Computed values

When a dilute Fe dopant in FeHf15N8 (space group Imm2) is calculated with r2SCAN (remark: with the Fe on N), the heat of solution of the dopant is 2.05 eV, the heat of solution of the dopant at saturation is 2.37 eV, the change of volume by one atom of the dopant is 13.1 Å³ and the binding energy of the dopant with a vacancy is -0.36 eV.
When Sr3Nb2O8 (space group R-3m) is calculated with HSEsol, the volume is 15.2 Å³ per atom.
When TlLaTe4 (space group P4/nbm) is calculated with r2SCAN+rVV10, the shear modulus is 18 GPa and the Young's modulus is 45 GPa.
We ran r2SCANh on Ba7SrPt8Te8O48 (space group P312) and found that its formation energy is -1.55 eV per atom.
When YIr2In7(103) surface (space group I4/mmm) is calculated with r2SCAN+rVV10, the surface energy is 1.19 J/m².
We ran r2SCAN on DyY2Ni (space group Pnma) and found that its elongation of the equilibrium shape is 1.03, its flatness of the equilibrium shape is 1.034, its share of the equilibrium shape on its main form of face is 21 %, its mean surface energy of the equilibrium shape is 1.12 J/m², its formation energy of a 5 nm particle is 0.011 eV per atom and its sphericity of the equilibrium shape is 0.97.
When Co2Ga2Ge (space group P-3m1) is calculated with a learned potential, on slabs that it relaxed and DFT didn't, the mean surface energy of the equilibrium shape, from slabs that a learned potential relaxed and DFT didn't is 1.69 J/m², the share of the equilibrium shape on its main form of face, from slabs that a learned potential relaxed and DFT didn't is 37 %, the flatness of the equilibrium shape, from slabs that a learned potential relaxed and DFT didn't is 1, the elongation of the equilibrium shape, from slabs that a learned potential relaxed and DFT didn't is 1.09 and the sphericity of the equilibrium shape, from slabs that a learned potential relaxed and DFT didn't is 0.94.
When YScIn (space group P63/mmc) is calculated with r2SCAN+rVV10, the net magnetic moment is 0.28 μB per atom.
When Sr2SiO4 (space group Pnma) is calculated with HSE06, the computed least direct gap is 5.28 eV and the computed band gap with spin-orbit coupling is 5.20 eV.
When cubic CaSiO3 perovskite is calculated with r2SCAN, the net magnetic moment is 0.00 μB per atom.
When CuTi4V7O28 (space group P1) is calculated with r2SCAN, the volume is 15.7 Å³ per atom.
We ran r2SCAN on Si3C(111) surface (space group P-4m2) and found that its work function is 4.73 eV.